Calculated properties

At the r²SCAN+rVV10 level, a t-Hf0.5Zr0.5O2 (101) slab in vacuum (P42/nmc, 8 cation layers) (indexed on a 3.6 × 3.6 × 5.2 Å cell, Hf and Zr in alternate planes, with 4 × (O replaced by 2 F) on each face per 45 Å² cell) (remark: not checked against measurements; the film left that phase as it relaxed, and what it became depends on the search) shows a mean bond length of O bound to 3 cations (at the face with the higher vacuum level) of 2.06 Å, a mean Bader charge of O bound to 3 cations (at the face with the higher vacuum level) of -1.25 e, a mean bond length of O bound to 4 cations (at the face with the higher vacuum level) of 2.19 Å and a mean Bader charge of O bound to 4 cations (at the face with the higher vacuum level) of -1.33 e.
According to r²SCAN+rVV10, a freestanding HfO2 membrane with (010) faces and 6 cation layers, derived from the monoclinic P21/c polymorph (with 2 NH3 taken up on each face per 26 Å² cell) (remark: not checked against measurements) has a mean bond length of O bound to 3 cations (at the surface) of 2.12 Å, a mean Bader charge of O bound to 3 cations (at the surface) of -1.32 e, a mean bond length of OH bound to 2 cations (at the surface) of 2.18 Å and a mean Bader charge of OH bound to 2 cations (at the surface) of -0.72 e.
According to r²SCAN+rVV10, a freestanding (0001)-oriented α-Al2O3 (corundum structure, R-3c) film 8 cation layers thick (indexed on a 4.8 × 4.8 × 13.0 Å cell, with 1 × (O added as a peroxide) on each face per 20 Å² cell) (remark: not checked against measurements) has a mean bond length of O bound to 3 cations (at the surface) of 1.79 Å, a mean Bader charge of O bound to 3 cations (at the surface) of -1.64 e, a mean bond length of peroxide O bound to 1 cation (at the surface) of 1.78 Å, a mean Bader charge of peroxide O bound to 1 cation (at the surface) of -0.68 e, a mean bond length of peroxide O bound to 3 cations (at the surface) of 1.88 Å and a mean Bader charge of peroxide O bound to 3 cations (at the surface) of -1.03 e.
At the r²SCAN+rVV10 level, a freestanding ZrO2 membrane with (111) faces and 8 cation layers, derived from the monoclinic P21/c polymorph (with 4 × (O replaced by 2 F) on each face per 49 Å² cell) (remark: not checked against measurements) shows a mean bond length of O bound to 3 cations (at the surface) of 2.07 Å, a mean Bader charge of O bound to 3 cations (at the surface) of -1.28 e, a mean bond length of O bound to 4 cations (at the surface) of 2.23 Å and a mean Bader charge of O bound to 4 cations (at the surface) of -1.35 e.